First-principles data

Q: What does PBE+D3(BJ) give for InSbSe2Te (R3m)?
A: The atomic volume is 27.4 Å3/atom.